Computed values

[EAM (force field)] AgAl3 (Pm-3m): mean atomic volume = 16.7 Å³/atom
[PBEsol] HfZrTa3NbC6 (Cm), +0.75% strain applied along the [001] axis: mean atomic volume = 11.5 Å³/atom
[PET-OMAD-S (machine-learned potential)] TiTa7Al2C6 (P3m1): mean atomic volume = 12.5 Å³/atom
[PBE] EuCdSTe (R3m): mean atomic volume = 27.9 Å³/atom